orthorhombic WTiIr2 (Pmm2) / PBEsol / density of states within about 0.4 eV of the Fermi energy: 0.912 states/eV per atom
AuCuSn2 (Pmma) / r2SCAN / density of states within about 0.4 eV of the Fermi energy: 0.352 states/eV per atom
orthorhombic LuSbPNF2 (Pmm2), (1,1) superlattice / PBE (remark: doubtful) / density of states within about 0.4 eV of the Fermi energy: 0.220 states/eV per atom
hexagonal NbWS4 (P-6m2) / vdW-DF-cx (remark: doubtful) / density of states within about 0.4 eV of the Fermi energy: 0.360 states/eV per atom